Calculated properties

3R-copper indium oxide, point defect Ca_In, 1/7 substitution | PBEsol | M_tot per cell 1 Bohr magnetons | largest atomic spin magnetic moment 0.114 Bohr magnetons
cubic Ca3SbBr3 [Pm-3m], point defect V_Br^0, 28-atom supercell | r2SCAN | M_tot per cell 1 Bohr magnetons | largest atomic spin magnetic moment 0.048 Bohr magnetons